Computed values

Within DFT-PBEsol, CsKTeSe in P3m1, trigonal (remark: doubtful) is found to have a directionally averaged hole effective mass (harmonic mean) of 1.506 mₑ.

Fe3PdNi12 in P4/mmm, tetragonal was studied in DFT-PBEsol, where its elastic tensor component C13 equals 180.9 GPa, its elastic tensor component C33 equals 307.6 GPa, its elastic tensor component C44 equals 142.6 GPa, its maximum local spin moment equals 2.875 μ_B, its Hill-averaged Poisson ratio equals 0.299 and its longitudinal wave velocity of the polycrystalline aggregate equals 6.204 km s⁻¹.

Pt3Ni4Ge4 in P3m1, trigonal was studied in PET-OMat-S (machine-learned potential), where its formation enthalpy equals -0.28 eV/atom.

Within DFT-r2SCAN, Mn4Co8SnPb3 in Pm-3m, cubic (+1.6% uniaxial strain parallel to [001]) is found to have a density of states within about 0.4 eV of the Fermi energy of 0.601 states/eV per atom, a near-EF spin polarization of -11.18 % and a maximum local spin moment of 3.590 μ_B.